Computed values

| crystal | symmetry | case | functional | mean outward displacement of first-shell atoms from the defect site [Å] | maximum atomic displacement in the host lattice [Å] |
|---|---|---|---|---|---|
| Pb5STe4 | C2/m | neutral vacancy on the lead sublattice (VPb) (site 2 of 3), 30-atom supercell | r2SCAN meta-GGA | 0.145 | 0.304 |